First-principles data

We ran r2SCAN+rVV10 on the reaction AsH2C(CH3)3(g) → AsHC(CH3)3* + H* (dissociative adsorption) at the two atoms of one dimer (bare As and bare As) on clean (001) surface of GaAs in the β2(2×4) structure (upper dimer, 2.55 nm² supercell) (remark: this method missed its lab check on barriers; a higher saddle may lie on the way) and found that its saddle-point energy relative to the separated reactants is 1.62 eV and its reverse barrier is 0.45 eV.
We ran RPBE//r2SCAN+rVV10 on the reaction O-InMe2* + O3 → O-InMe(OOOMe)* (oxidant's insertion; following O-H* + InMe3 → O-InMe2* + CH4; the grafted In is bonded to one O and one OH of the surface) on hydroxylated bixbyite In2O3(111), with 3.4 bridging OH per nm² (1.78 nm² cell) (remark: not checked against measurements; a barrierless path may exist; one determinant describes ozone poorly; the saddle may be that of another motion) and found that its saddle-point energy relative to the separated reactants is -0.11 eV and its ΔE‡_rev (referenced to an intermediate) is 2.10 eV.
We ran PBE0-D3(BJ) on r2SCAN+rVV10 geometries on the reaction Si-O + HF → Si-F + H-O of one molecule with one Si-O bond in Y2Si2O7 glass (lowest among the bonds of this kind examined) (remark: barely checked against measurements; a learned potential made the glass; probably about 0.2 eV too low, to judge by coupled cluster on molecules; the search is unsure in glasses with a metal; the molecule may have easier ways to react; the attacked bond doesn't fully break) and found that its transition-state energy relative to the gas-phase molecule and pristine glass is 0.10 eV.
When the reaction Si-O + H2 → Si-H + H-O of one molecule with one Si-O bond in amorphous Si44O66 cell representing SiOₓ at x = 1.5 (mean value for 3 representative bonds) is calculated with r2SCAN+rVV10 (remark: barely checked against measurements; the glass is a bond-switching model; probably about 0.2 eV too low, to judge by coupled cluster on molecules; at some sites the attacked bond doesn't fully break; at some sites a higher saddle may lie on the way), the transition-state energy relative to the gas-phase molecule and pristine glass is 2.65 eV and the energy barrier relative to the most stable pre-reaction complex at the bond is 2.63 eV.
When the reaction Si-N + H2S → Si-SH + H-N of one molecule with one Si-N bond in amorphous Si2N2O (at one 1.73 Å bond picked as typical, with the attacked Si bonded to 1 O and 3 N, and the leaving N to 3 Si at angles of 108° and 111° to the bond) is calculated with r2SCAN on r2SCAN+rVV10 geometries (remark: barely checked against measurements; a learned potential made the glass; probably about 0.2 eV too low, to judge by coupled cluster on molecules; the attacked bond doesn't fully break), the transition-state energy relative to the gas-phase molecule and pristine glass is 5.12 eV and the energy barrier relative to the most stable pre-reaction complex at the bond is 4.64 eV.
We ran rev-vdW-DF2 on r2SCAN+rVV10 geometries on the reaction C=C + HBr → C(Br)-CH of one molecule with one C=C bond in a-C:H with 36 at.% H (modeled as C96H54) (at one 1.34 Å bond picked as typical, with the attacked C bonded to 1 H and 2 C, and the double bond's other C to 3 C at angles of 113° and 127° to the bond) (remark: barely checked against measurements; the glass is a bond-switching model; probably about 0.2 eV too low, to judge by coupled cluster on molecules; the highest of 2 saddles) and found that its transition-state energy relative to the gas-phase molecule and pristine glass is 1.62 eV.
We ran rev-vdW-DF2 on r2SCAN+rVV10 geometries on the reaction Ge-Ge + H2S → Ge-SH + H-Ge of one molecule with one Ge-Ge bond in GeSe glass (single reaction site chosen for low ETS, 2.59 Å bond, first shell of attacked Ge: 3 Se and 1 Ge, of leaving Ge: 2 Se and 2 Ge, θ at the leaving atom = 95°, 100° and 168° relative to the bond) (remark: barely checked against measurements; a learned potential made the glass; other bonds change too; probably about 0.2 eV too low, to judge by coupled cluster on molecules; a higher saddle may lie on the way) and found that its transition-state energy relative to the gas-phase molecule and pristine glass is 1.09 eV and its energy barrier relative to the most stable pre-reaction complex at the bond is 1.03 eV.
When the reaction B-C + CH3OH → B-OCH3 + H-C of one molecule with one B-C bond in amorphous SiBCN (hydrogen content 8 at.%, cell composition Si28B24N54C8H10) (for a single 1.65 Å bond selected for its low transition-state energy, attacked B coordinated by 2 N and 1 C, leaving C by 3 B and 1 Si at 103°, 113° and 117° to that bond) is calculated with r2SCAN+rVV10 (remark: barely checked against measurements; the glass is a bond-switching model; this glass's gap and easiest reactions may be those of defects; probably about 0.2 eV too low, to judge by coupled cluster on molecules), the transition-state energy relative to the gas-phase molecule and pristine glass is 0.82 eV and the energy barrier relative to the most stable pre-reaction complex at the bond is 1.56 eV.